First-principles data

crystal & symmetry & system & theory & remark & result \\
\hline
Zn2SnO4 & P4122 & Ce on Sn's site & r²SCAN & - & d$_{NN}$(Ce–O) at q = 0 2.15 Å; displacement of Ce from the lattice site in charge state 0 0.13 Å \\
Dy2O3 & Ia-3 & Ce on Dy's site, on the 8a site with 6 O neighbours at a mean 2.28 Å & DD-RSH-CAM & - & d$_{NN}$(Ce–O) at q = +1 2.23 Å; displacement of Ce from the lattice site in charge state +1 0.00 Å; d$_{NN}$(Ce–O) at q = 0 2.35 Å; displacement of Ce from the lattice site in charge state 0 0.00 Å; d$_{NN}$(Ce–O) at q = -1 2.35 Å; displacement of Ce from the lattice site in charge state -1 0.14 Å \\
hafnium zirconate (HfZrO$_{4}$) & #2 & Ce$_\text{Hf}$ defect, an ordered alloy & r²SCAN & - & d$_{NN}$(Ce–O) at q = -1 2.22 Å; displacement of Ce from the lattice site in charge state -1 0.08 Å \\
monoclinic ZrO2 & P21/c & Ce on Zr's site & DD-RSH-CAM & this charge state isn't settled & d$_{NN}$(Ce–O) at q = +2 2.13 Å; displacement of Ce from the lattice site in charge state +2 0.22 Å \\
HfO2 & Pca21 & Ce on Hf's site & HSE06 & - & d$_{NN}$(Ce–O) at q = 0 2.10 Å; displacement of Ce from the lattice site in charge state 0 0.10 Å; d$_{NN}$(Ce–O) at q = -1 2.20 Å; displacement of Ce from the lattice site in charge state -1 0.12 Å \\
MgZnO$_{2}$ & #26 & Ce$_\text{Zn}$ defect, an ordered alloy & DD-RSH-CAM & - & d$_{NN}$(Ce–O) at q = +2 2.08 Å; displacement of Ce from the lattice site in charge state +2 0.13 Å; d$_{NN}$(Ce–O) at q = +1 2.21 Å; displacement of Ce from the lattice site in charge state +1 0.07 Å \\